α-LiGaO2 in R-3m by a calculation of effective masses (r²SCAN on HSE06's structure, without spin-orbit coupling) => hole mass in the lightest direction 1.39 mₑ, hole mass in the heaviest direction 1.66 mₑ, holes' distance to the next band at their edge 1.03 eV, electrons' least distance to the next band, among the states near their edge 2.92 eV, holes' least distance to the next band, among the states near their edge 0.10 eV